Computed values

crystal  symmetry  functional  Drude plasma energy ħΩ_p [eV]  RMS Fermi velocity [×10⁵ m/s]  ρλ [×10⁻¹⁶ Ω m²]  ωp,min [eV]  highest plasma frequency ωp in any direction [eV]  ρλ product along the best axis [×10⁻¹⁶ Ω m²]
Ru₃GdB₂  P6/mmm, hexagonal  DFT (r2SCAN)  4.48  4.01  11.0  3.87  5.51  8.45
MoNi15Al4  P4/mmm  DFT (r2SCAN)  2.36  2.26  23.7  1.26  2.74  17.6
Zn₇Cu₂Mg₃  R3̄m, rhombohedral  DFT (r2SCAN)  5.38  9.45  17.1  5.06  5.97  14.5
Ga₅AuLa  P4/mmm, tetragonal  DFT (r2SCAN)  5.33  7.84  14.5  4.10  5.85  12.3
VHf₃P₄  P3m1, trigonal  DFT (r2SCAN)  2.48  3.98  34.8  1.63  2.81  27.8
BiGaPd₂  Pmmn, orthorhombic  DFT (r2SCAN)  5.79  8.18  12.4  4.99  6.46  9.97
AuSr₃Ge₃  C2/m, monoclinic  DFT (r2SCAN)  2.19  4.06  45.0  1.00  3.14  25.1
RhNiFeNb  Pmmm, orthorhombic  DFT (r2SCAN)  4.11  4.93  16.2  4.04  4.14  15.3